Computed values

| compound | symmetry | system | functional | result |
|---|---|---|---|---|
| tetragonal KMn₂SbSe | I4mm, no. 107 | - | r²SCAN+rVV10 | magnetic moment 0.00 Bohr magnetons per atom |
| tetragonal Li₂ZnSiTe₄ | I4̄2m, no. 121 | - | r²SCAN+rVV10 | static εr 8.7 |
| LiB5CH5 | P-1 | window: 700 1400 | r2SCAN | position of the strongest Raman peak between 700 and 1400 cm⁻¹ 782 cm-1; scattering efficiency S of the strongest band at Raman shifts from 700 to 1400 cm⁻¹ 81.8 10⁻⁹ per cm and steradian; Raman efficiency summed over all non-longitudinal modes between 700 and 1400 cm⁻¹ 236.4 10⁻⁹ per cm and steradian; Raman area ratio A_peak/A_total (strongest peak within 700–1400 cm⁻¹ over full spectrum) 11 %; maximum zone-center phonon frequency without the nonanalytic correction 2661 cm-1 |
| monoclinic Na₄Ti₃OsO₁₂ | Pc, no. 7 | spin polarization neglected | r2SCAN | cell volume per atom 10.9 Å3/atom |
| tetragonal SrGa₂Se₄ (strontium selenogallate) | I422, no. 97 | - | r2SCAN | heat of formation -1.22 eV atom⁻¹ |
| tetragonal Li₂CdSnTe₄ | I4̄, no. 82 | - | HSE06 | computed direct band gap 1.96 eV |
| orthorhombic Sr₂GaPb | Amm2, no. 38 | - | PBE | mass per unit volume 5.43 g cm⁻³; energy above the lowest-energy combination of other phases 36 meV atom⁻¹; energy of cohesion 2.69 eV atom⁻¹; DOS at EF 0.37 per eV per atom |
| CaCd2N2 | P-3m1 | - | r2SCAN | heat of formation -0.16 eV atom⁻¹ |